Computed values

Task: estimate the r2SCAN+rVV10 result for Sc₆GeS₃ in P2₁/m.
Answer: density 3.71 g/cm³, energy above competing phases 59 meV/atom, cohesive energy 5.35 eV/atom and states at Fermi level 0.67 per eV per atom

Task: estimate the r2SCAN+U result for the Va_O[0] defect in CaCo₇Al₁₆O₃₂ in P-43m (O-rich).
Answer: formation energy 6.59 eV

Q: What does r2SCAN+rVV10 give for CuIrTe₄ in P2/m?
A: The formation energy is -0.16 eV per atom.

Task: estimate the the study of doping limits (r2SCAN+rVV10, against HSE06's band edges) result for Tb₆PtI₁₀ in P-1.
Answer: p-type doping limit above the valence-band top -0.60 eV and n-type doping limit below the conduction-band bottom -0.60 eV

Task: estimate the r2SCAN result for NiPdAl₂ in P4/mmm.
Answer: magnetic moment 0.00 μB per atom

Task: estimate the r2SCAN result for Ga₄As₂O₉ in Pmna.
Answer: bulk modulus 125 GPa

Task: estimate the r2SCAN result for Co₅Ir₂Pd₈ in P-1.
Answer: formation energy 0.02 eV per atom

Q: What does r2SCAN give for the CsNa₃Li₁₂Ge₄O₁₆ (001) surface in I4/m?
A: The surface energy is 0.64 J/m².